Simulation summary

Crystal, Symmetry, System, Method, "Closest niobium–arsenic distance, charge state +2 [Å]", "Nb off-site displacement, q = +2 [Å]"
zinc-blende InAs, F-43m, Nb on In's site, HSE06, 2.48, 0.08